Computed values

According to HSE, ordered BiPTe₀.₇₅S₀.₂₅ (space group Pm) (remark: doubtful: it includes the strain energy of another functional's geometry) has a formation energy referenced to the Pnma phases of BiPTe and BiPS of 13.06 meV/atom.